{"compound": "hydrolysis of the Si-Si bond in Si(SiH3)2(OH)-SiH3 (a cluster model of silicon) in aqueous solution", "system": "no further explicit waters, etchant at 1 mol/L, direct path with no adduct", "method": "DLPNO-CCSD(T)/CBS//B3LYP-D4 plus ωB97M-V/SMD solvation", "remark": "this method missed its lab check; a structure keeps a stray imaginary mode", "Gibbs energy of the reactant complex relative to the separated reactants (25 °C) [kJ/mol]": 8.9}
{"compound": "electron-induced heterolytic dissociation CrO2Cl(NH2) → CrO2Cl⁻ + NH2⁺ in the gas phase", "method": "r²SCAN-D4//ωB97X-D3(BJ)", "remark": "not checked against measurements; the double hybrid and the other functionals disagree", "thermochemical threshold energy at 0 K [eV]": 11.12}
{"compound": "the reaction Al(CH3)F2* → AlF2* + CH3* on Al/Co-terminated CoAl(110)", "method": "optB88-vdW//rev-vdW-DF2", "remark": "the same calculation in rev-vdW-DF2 missed its lab check; no saddle, as the path falls straight to the products", "energy of the proposed path's top above the adsorbed reactant [eV]": 0.29, "energy of the proposed path's top relative to the gas-phase reactant [eV]": -1.46}
{"compound": "amorphous SiO2 with 4.1 OH groups/nm²", "system": "Cl atom (in ClH2OSi; bonded to Si; accepting an H bond from O) of the adsorbed product of the step O-SiHCl2* + H2O → O-SiHCl(OH)* + HCl (earlier: SiHCl3 binds at O-H and loses Cl as HCl), coverage 0.69 per nm²", "method": "r²SCAN on r²SCAN+rVV10 geometries", "remark": "one small patch, and a learned potential made the glass; the surface is metastable, as it has a lower form; the product may have lower forms", "Bader charge of Cl (ground state) [e]": -0.75, "Bader charge of Cl (with the core hole, counting its charge) [e]": 0.04, "adsorbate's gain of Bader electrons with the core hole (which overstates the charge transfer)": 0.11}
{"compound": "amorphous mixed oxide of indium, gallium and zinc in the atomic proportions 1:3:2", "system": "H atom (neighbours Zn at 1.67 Å (which has 4 O), In at 1.82 Å (5 O); nearest O at 2.52 and 2.52 Å) at an O vacancy holding one H (charge -1; as H on metal; the missing O was bonded to 1 In and 2 Ga; nearest metals Ga at 1.5 Å, Ga at 1.7 Å, In at 2.7 Å, Zn at 3.1 Å and In at 3.5 Å)", "method": "HSE06 on r²SCAN geometries", "remark": "such values missed their lab check, which had only other elements; a learned potential made the glass; metals trap two of the electrons, and in HSE06 such forms are almost never as stable as charge +1", "quadrupole coupling C_Q of ²H [MHz]": 0.058, "field-gradient asymmetry η": 0.64}
{"compound": "Zr-doped anatase TiO2 (1 Zr replacing Ti per 16 f.u.)", "system": "stress-free, space group P-4m2", "method": "r²SCAN+rVV10", "remark": "not checked against measurements", "mean bond length of Ti [Å]": 1.948, "shortest bond of Ti [Å]": 1.885, "effective coordination number of Ti": 5.9, "largest displacement of Ti from its ideal site [Å]": 0.08, "mean bond length of Zr [Å]": 2.052, "shortest bond of Zr [Å]": 2.026}
{"compound": "wurtzite-type ZnO", "system": "(0001) film at +1% biaxial strain, uniform polarization reversal through the layered hexagonal structure", "method": "HSE06 on r²SCAN+rVV10 geometries", "calculated band gap (at the transition state) [eV]": 2.86}
{"compound": "gas-phase reaction SiHCl3 → SiCl3 + H", "method": "RPBE//PBE0-D3(BJ)", "remark": "not checked against measurements", "reaction enthalpy at 298 K [kJ/mol]": 345.1}
{"compound": "atomic sulfur on Ir(111)", "system": "1.7 S atoms/nm², most stable site", "method": "rev-vdW-DF2", "vibrational frequency of S in the fixed host (lowest of three modes) [cm⁻¹]": 238, "vibrational frequency of S in the fixed host (middle of three modes) [cm⁻¹]": 243, "vibrational frequency of S in the fixed host (highest of three modes) [cm⁻¹]": 365}
{"compound": "gas-phase reaction SbH2(NEtMe) → SbH2 + NEtMe", "method": "a collision-limit estimate on ωB97M-V//PBE0-D3(BJ)", "remark": "not checked against measurements", "log10 of an upper bound on the high-pressure rate constant in s⁻¹ (200 °C)": -2.9, "log10 of an upper bound on the high-pressure rate constant in s⁻¹ (300 °C)": 0.8, "log10 of an upper bound on the high-pressure rate constant in s⁻¹ (400 °C)": 3.5}
{"compound": "amorphous Al2SiO5 network", "system": "one H2 molecule, at one cell's bottleneck, in a ring of 3 Al, 3 Si and 6 O atoms, centred 1.82 Å from the nearest atom of the undisturbed glass, closest contact H to O 2.24 Å", "method": "r²SCAN+rVV10", "remark": "not checked against measurements; a learned potential made the glass; bonds of the glass change", "barrier to permeation (highest point of the easiest path through the glass, relative to the free gas) [eV]": 1.09, "barrier to diffusion (highest point of the easiest path through the glass, relative to the lowest site) [eV]": 1.29, "zero-point correction to the barrier to permeation [eV]": 0.16}
{"compound": "vacancy-compensated Al-doped Pca2₁ Hf0.5Zr0.5O2, Al on 6.25% of cation sites and vacancies on 1.56% of O sites", "system": "clamped to the polar phase's (111) plane at -1% biaxial strain, in its own lowest orientation, one quasi-random Hf15Zr15Al2O63 cell", "method": "DFT-LDA", "remark": "not checked against measurements", "energy relative to the polar Pca21 film [meV per formula unit]": 0.0}
{"compound": "Ti5Si3", "space_group": "P63/mcm, No. 193", "system": "Ag diffusion by exchange with a vacancy, on Ti's site, paired with a vacancy of Ti", "method": "optB86b-vdW on r²SCAN geometries", "remark": "not checked against measurements", "solute-vacancy binding energy (positive if they attract) [eV]": 0.22}
{"compound": "bare (100) face of TiN", "system": "reaction Mo(PhEt)2 → C16H19Mo* + H* (by C-H scission, on the surface's metal atoms; Mo(PhEt)2 = bis(ethylbenzene)molybdenum) at a full inhibitor layer of ethanol (bound by EtOH → C2H5O* + ½ H2; 6.7 per nm²), 1.78 nm² cell, gas at 10 Pa", "method": "transition-state theory on optB88-vdW//r²SCAN+rVV10", "remark": "not checked against measurements; assumes that the H is carried off; its electronic state is in doubt; no saddle was found; other bonds change too; the products lie above the transition state; with estimated vibrations", "log10 of the net rate per site in s⁻¹, ignoring competing reactions (150 °C)": -21.9, "log10 of the net rate per site in s⁻¹, ignoring competing reactions (250 °C)": -17.9, "log10 of the net rate per site in s⁻¹, ignoring competing reactions (350 °C)": -15.2}
{"compound": "silicon substituted on the hafnium site at the 180° domain wall on (010) in ferroelectric Pca2_1 HfO2", "system": "with the tetragonal pattern reversed and the polar layers in register, which is locally Pbca, charge 0, defect at (0, 0, 0) of the non-polar parent's cell, one defect per 53 Å² of wall", "method": "HSE06 on r²SCAN+rVV10 geometries", "remark": "not checked against measurements", "binding energy to the wall (positive if they attract) [eV]": 0.007, "size of its energy difference between the two domains [eV]": 0.001}
{"compound": "wurtzite CoO(0001) with 5.7 bridging OH per nm² (a model of cobalt's native oxide)", "system": "reaction [C6H6N]* + Hf(NMe2)4 → NMe2* + [C6H6N]Hf(NMe2)3 (Hf(NMe2)4 = tetrakis(dimethylamido)hafnium) at a full inhibitor layer of aniline (bound by aniline + OH* → C6H6N* + H2O; 3.6 per nm²), less one molecule per cell,, 1.40 nm² cell", "method": "r²SCAN+rVV10", "remark": "not checked against measurements", "reaction energy (from the separated reactants to the separated products) [eV]": 0.14}
{"compound": "wz-Al0.75Sc0.25N with a cation-site Gd concentration of 2.08%", "system": "stress-free, one quasi-random Al35Sc12GdN48 cell, single domain", "method": "r2SCAN meta-GGA", "remark": "not checked against measurements", "elastic constant C11 [GPa]": 321, "elastic constant C12 [GPa]": 143, "elastic constant C13 [GPa]": 126, "elastic constant C33 [GPa]": 249, "elastic constant C44 [GPa]": 101}
{"compound": "(413) twin interface in beta-tin", "method": "r2SCAN meta-GGA", "remark": "not checked against measurements; r2SCAN puts another bulk phase lower; a lower structure may exist; the work of separation may be too high; may depend on the cell's size", "work of separation [J/m²]": 0.79}
{"compound": "thermal ALD of NbSi2 on Si-terminated NbSi2(10-12) using NbI5 and then SiH3Cl", "system": "doses: 10 Pa for 2 s then 100 Pa for 10 s, with 5 s purges", "method": "a mean-field microkinetic model on r²SCAN+rVV10//rev-vdW-DF2 (worse than guessing on published processes)", "remark": "this model missed its lab check; saturation is unsure, as dense layers rebuild the surface; etching; that may be false, as this functional puts deposition too far uphill; the amount may depend on the film's assumed reach", "net Nb growth per cycle (200 °C) [atoms/nm²]": -5.0, "net Si growth per cycle (200 °C) [atoms/nm²]": -10, "net Nb growth per cycle (300 °C) [atoms/nm²]": -5.0, "net Si growth per cycle (300 °C) [atoms/nm²]": -10, "net Nb growth per cycle (400 °C) [atoms/nm²]": -5.0, "net Si growth per cycle (400 °C) [atoms/nm²]": -10}
{"compound": "gaseous TaOBr⁺", "system": "doublet, cation of: bromooxotantalum", "method": "ωB97X-D3(BJ)", "Hirshfeld charge on the Ta atom [e]": 1.14, "Hirshfeld charge on the O atom [e]": -0.25, "Hirshfeld charge on the Br atom [e]": 0.11, "Hirshfeld spin population on the Ta atom": 1.01, "Hirshfeld spin population on the O atom": -0.02, "Hirshfeld spin population on the Br atom": 0.00}
{"compound": "L10 CuAu", "space_group": "P4/mmm, No. 123", "method": "r2SCAN meta-GGA", "remark": "not checked against measurements; the lattice has imaginary phonons at 295 K in one or more functionals", "Fermi surface area summed over both spins [Å⁻²]": 38.4, "mean Fermi velocity [×10⁵ m/s]": 12.4, "density of states at the Fermi level [states/(eV atom)]": 0.281}
{"compound": "wurtzite GaN", "space_group": "P63mc", "system": "interstitial Pt, charge 0, atom: Ga with 2 N at 1.84 to 1.86 Å and 1 Pt at 2.20 Å, 2.2 Å from the defect", "method": "r²SCAN ΔSCF", "remark": "such values missed their lab check, which had only other elements", "core-level Ga 2p binding-energy shift (relative to the perfect crystal) [eV]": 0.53, "initial-state part of the Ga 2p shift (relative to the perfect crystal) [eV]": 0.91, "final-state (screening) part of the Ga 2p shift (relative to the perfect crystal) [eV]": -0.38}
{"compound": "bixbyite In2O3", "space_group": "Ia-3, No. 206", "system": "Si_In–N_O complex, charge +3, C1 symmetry, local vibrational mode: the highest of 6, mainly a stretch of O-N", "method": "RPBE at r²SCAN's lattice", "remark": "its lab check passed, but had no case like this", "harmonic wavenumber [cm-1]": 1062}
{"compound": "free pair of neutral rhodium and cesium atoms", "system": "lowest electronic state found, relative to the separate atoms", "method": "scalar-relativistic MP2", "remark": "not checked against measurements; less sure, as one determinant describes the pair poorly", "interaction energy (0.9 Å apart) [eV]": 434.1}